Computed values

a TiNiSi-type MnCoSi(100) slab (outermost layer Mn, subsurface Co) was studied in r2SCAN, where its outer atoms move out from slab middle (Mn) equals -0.22 Å.
Within r2SCAN+rVV10, the (010) surface of CuMnInTe3 (space group Cm) (ending in CuMnInTe3 over CuMnInTe3) is found to have an outer atoms move out from slab middle (Cu) of -0.66 Å, an outer atoms move out from slab middle (In) of -0.52 Å and an outer atoms move out from slab middle (Mn) of -0.93 Å.